Calculated properties

[PBEsol ΔSCF on r²SCAN+rVV10 geometries] clean monoclinic HfO₂(001) slab, Cl atom (bonded to Si; Cl-Si 2.16 Å) of intact adsorbed Si2Cl6, coverage 0.95 per nm² (remark: its lab check passed, but had no case like this; the surface is metastable, as it has a lower form; at best metastable, as a reacted form is lower): core-level Cl 2p3/2 binding energy (from the vacuum level of the adsorbate-free surface, calibrated to one measured line) = 203.53 eV
[r²SCAN ΔSCF on r²SCAN+rVV10 geometries] bare anatase-phase TiO₂ (101) substrate, Cl atom (bonded to Ta; 2.4 Å above the adsorbate-free surface's top heavy atom; one of 2 alike) of intact adsorbed TaCl5, coverage 0.86 per nm² (remark: its lab check passed, but had no case like this): core-level Cl 2p3/2 binding energy (from the vacuum level of the adsorbate-free surface, calibrated to one measured line) = 204.21 eV
[HSE06 ΔSCF on r²SCAN+rVV10 geometries] bare monoclinic ZrO2(-111), Cl atom (bonded to Si; 3.8 Å above the adsorbate-free surface's top heavy atom) of intact adsorbed SiCl4, coverage 0.75 per nm² (remark: its lab check passed, but had no case like this; at best metastable, as a reacted form is lower): core-level Cl 2p3/2 binding energy (from the vacuum level of the adsorbate-free surface, calibrated to one measured line) = 203.64 eV
[PBEsol ΔSCF on r²SCAN+rVV10 geometries] pristine Cu(100), Cl atom (bonded to 4 Cu of the surface) of reacted SiHCl3 (split into Cl2HSi (on Cu) and Cl (on Cu)), coverage 0.99 per nm² (remark: its lab check passed, but had no case like this; other products may be lower): core-level Cl 2p3/2 binding energy (from the Fermi level, calibrated to one measured line) = 198.69 eV
[HSE06 ΔSCF on r²SCAN+rVV10 geometries] AlN(0001), with three F for every four top Al atoms, Cl atom (bonded to B) of intact adsorbed BCl3, coverage 1.00 per nm² (remark: its lab check passed, but had no case like this; the slab has an unscreened polarization field; the slab's own field lowers the top's lines by roughly 0.55 eV against the substrate's; a bond of the surface opens): core-level Cl 2p3/2 binding energy (from the vacuum level of the adsorbate-free surface, calibrated to one measured line) = 205.91 eV
[RPBE ΔSCF on r²SCAN+rVV10 geometries] bare θ-TaN(0001), ending in Ta, Cl atom (bonded to 3 Ta of the surface; one of 2 alike) of reacted HfCl4 (split into Cl2Hf (on Ta) and 2 × Cl (on Ta)), coverage 1.12 per nm² (remark: its lab check passed, but had no case like this; the surface is metastable, as it has a lower form; other products may be lower): core-level Cl 2p3/2 binding energy (from the Fermi level, calibrated to one measured line) = 200.30 eV
[RPBE ΔSCF on r²SCAN+rVV10 geometries] bare Rh(111), Cl atom (bonded to 3 Rh of the surface; one of 2 alike) of reacted GaCl3 (split into ClGa (on Rh) and 2 × Cl (on Rh)), coverage 1.01 per nm² (remark: its lab check passed, but had no case like this; other products may be lower): core-level Cl 2p3/2 binding energy (from the Fermi level, calibrated to one measured line) = 198.70 eV
[RPBE ΔSCF on r²SCAN+rVV10 geometries] Ru(0001), with a quarter layer of O in hcp hollows (2×2), Cl atom (bonded to 3 Ru of the surface; one of 2 alike) of reacted WCl6 (split into Cl4W (on O and Ru) and 2 × Cl (on Ru)), coverage 0.99 per nm² (remark: its lab check passed, but had no case like this; other products may be lower): core-level Cl 2p3/2 binding energy (from the Fermi level, calibrated to one measured line) = 198.45 eV
[r²SCAN ΔSCF on r²SCAN+rVV10 geometries] clean a-Al₂O₃ slab, Cl atom (bonded to B, and to Al of the surface; one of 2 alike) of intact adsorbed BCl3, coverage 0.90 per nm² (remark: its lab check passed, but had no case like this; one small patch, and a learned potential made the glass; at best metastable, as a reacted form is lower; a bond of the surface opens): core-level Cl 2p3/2 binding energy (from the vacuum level of the adsorbate-free surface, calibrated to one measured line) = 205.53 eV
[HSE06 ΔSCF on r²SCAN+rVV10 geometries] bare β-Si3N4(10-10), Cl atom (in BCl2; bonded to B; one of 2 alike) of reacted BCl3 (split into BCl2 (on N) and Cl (on Si)), coverage 0.76 per nm² (remark: its lab check passed, but had no case like this; other products may be lower): core-level Cl 2p3/2 binding energy (from the vacuum level of the adsorbate-free surface, calibrated to one measured line) = 205.39 eV